Computed values

| Formula | Symmetry | Case | Method | Calculated VBM–CBM gap [eV] |
|---|---|---|---|---|
| tetragonal BePb3S4 | I-42m, No. 121 | on the lattice of BeHg3S4 | B3LYP | 0.23 |
| orthorhombic UIrSi | Pnma, No. 62 | +1.5% biaxial strain in the (001) plane, other dimensions held | r2SCAN | 0.00 |